First-principles data

LaBiPbSnO6 (R3) | DFT (r2SCAN) (remark: doubtful: the cell and its end members may not have kept one structure) | energy of mixing from La2PbSnO6 and Bi2PbSnO6 in the R3 structure: 0.373 meV/atom